Calculated properties

## Ta(110) with 3.3 Cl/nm² on the terrace, etch step *TaO + *Cl → TaOCl(g) (the Ta is an adatom, and takes Cl from the terrace), periodic surface cell, 1.23 nm² in area
RPBE//r2SCAN+rVV10 results
remark: not checked against measurements
reaction energy excluding product desorption: 0.25 eV
reaction energy with the product kept adsorbed in its lowest-energy geometry found: -0.31 eV

## reaction Ru(Me-amd)(CO)2* → Ru(CO)2* + Me-amd* on Ru(0001), Me-amd: N,N'-dimethylacetamidinate
r2SCAN+rVV10//rev-vdW-DF2 results
remark: this method puts whole depositions too far uphill
reaction energy with each species adsorbed separately: -0.02 eV